Simulation summary

Calculations on Y2CuAg (P4/mmm) with r2SCAN yield a formation energy of -0.27 eV per atom. With r2SCAN, we obtain for ZrGe (Cmcm) a bulk modulus of 131 GPa. With r²SCAN+rVV10, we obtain for rhombohedral GaSn2Bi(01-18) (No. 160) a surface energy of 0.66 J/m². With a hydrogen-like model (on r²SCAN+rVV10's band mass), we obtain for interstitial Cu in Ag2SnTe2Se (Cmc21) (remark: a hydrogen-like estimate) a defect's donor level, below the conduction-band bottom of 0.01 eV and a defect's deepest level, from the nearer band edge of 0.01 eV. Calculations on fergusonite lanthanum niobate(010) (No. 15) with r2SCAN yield a surface energy of 0.70 J/m². Calculations on orthorhombic Mn5Fe5Si6(110) (No. 38) (spin polarization neglected) with r2SCAN yield a surface energy of 2.42 J/m². Calculations on monoclinic Hf2Cr2C3(001) (No. 12) with r2SCAN yield a surface energy of 1.90 J/m². With r2SCAN, we obtain for FeCoB (Ima2) a volume of 8.8 Å³ per atom.